Calculated properties

formula; space group; system; measured; functional; remark; result
linzhiite (iron disilicide); -; biaxially strained by -2.4% in the (001) plane, cell otherwise fixed; -; rev-vdW-DF2; -; "electronic DOS in a window of about ±0.2 eV centered on the Fermi energy 0.370 states/eV per atom; average band velocity magnitude at E_F 2.744 10⁵ m/s; E_strain 19.78 meV atom⁻¹; mean in-plane stress σ_∥ (positive = tensile) -11.21 GPa"
cubic LaFeO3; Pm-3m; -; LaFeO3 (Pnma): ordered moment 4.6 μB (for Fe); r²SCAN+rVV10; -; "electronic DOS in a window of about ±0.2 eV centered on the Fermi energy 0.309 states/eV per atom; spin polarization near the Fermi level -37.44 %; largest on-site spin moment 3.479 μ_B"
Mn3Fe2; No. 123; -; -; DFT-r2SCAN; doubtful: it relaxed to a cell whose proportions differ from the given one's by over 8%; "electronic DOS in a window of about ±0.2 eV centered on the Fermi energy 0.786 states/eV per atom; spin polarization near the Fermi level -55.36 %; c11 122.3 GPa; c12 132.3 GPa; c13 74.07 GPa; c33 180.7 GPa"
TiCr5Ga2; No. 115; -; -; vdW-DF-cx; -; electronic DOS in a window of about ±0.2 eV centered on the Fermi energy 0.809 states/eV per atom
NiPTe; P3m1; -; -; r²SCAN+SOC; -; electronic DOS in a window of about ±0.2 eV centered on the Fermi energy 0.409 states/eV per atom
Nb2PtPd; No. 139; -; -; WC; -; "electronic DOS in a window of about ±0.2 eV centered on the Fermi energy 0.715 states/eV per atom; average band velocity magnitude at E_F 5.399 10⁵ m/s"
2H-tantalum disulfide; -; [1-100] axis strained by +3%, remaining dimensions unchanged; -; DFT (LDA); -; electronic DOS in a window of about ±0.2 eV centered on the Fermi energy 0.834 states/eV per atom
CaAg4P2; No. 65; (001) in-plane biaxial strain of +1.6%; -; DFT-PBEsol; -; "electronic DOS in a window of about ±0.2 eV centered on the Fermi energy 0.253 states/eV per atom; E_strain 3.863 meV atom⁻¹; mean in-plane stress σ_∥ (positive = tensile) 2.130 GPa"
ZrCu5Sb; No. 123; -; -; DFT-r2SCAN; -; electronic DOS in a window of about ±0.2 eV centered on the Fermi energy 0.577 states/eV per atom
scandium monoselenide (ScSe); No. 187; -; -; DFT-HSE06; -; "electronic DOS in a window of about ±0.2 eV centered on the Fermi energy 1.109 states/eV per atom; average band velocity magnitude at E_F 2.977 10⁵ m/s"
Sc2ZrGaO; No. 123; -; -; r²SCAN+D3(BJ)-ATM; -; electronic DOS in a window of about ±0.2 eV centered on the Fermi energy 0.672 states/eV per atom
La2Pd2Si; No. 71; -; -; rev-vdW-DF2; doubtful: the average over energy may be far from the value at the Fermi level itself, and can even change the other way; electronic DOS in a window of about ±0.2 eV centered on the Fermi energy 0.468 states/eV per atom